Calculated properties

When the reaction Ru(dmpd)2(g) + 3/2 (CH3)3CNH2(g) → Ru(s) + 37/4 C2H4(g) + 3/2 HCN(g) (dmpd: 2,4-dimethylpentadienyl) is calculated with CCSD(T) with measured sublimation enthalpies, the enthalpy of reaction at 298 K is 7.47 eV. We ran ωB97M(2) with measured sublimation enthalpies on the net reaction MoCl4(gas) + 2 SiH4(gas) → Mo(solid) + 2 SiCl2(gas) + 4 H2(gas) (remark: the same calculation in ωB97M-V missed its lab check) and found that its enthalpy of reaction at 298 K is -0.42 eV. We ran ωB97M(2) with measured sublimation enthalpies on the reaction 1/2 [RhCl3]2(g) + 3/2 HCOOH(g) → Rh(s) + 3/2 CO2(g) + 3 HCl(g) (remark: the same calculation in ωB97M-V missed its lab check) and found that its enthalpy of reaction at 298 K is -2.50 eV. When the reaction IrCp(CO)2(g) + 11/8 O2(g) → Ir(s) + 3/4 CpH(g) + 5/4 CO2(g) + 2 CO(g) + 1/4 H2O(g) is calculated with ωB97M(2) with measured sublimation enthalpies (remark: the same calculation in ωB97M-V missed its lab check), the enthalpy of reaction at 298 K is -4.41 eV.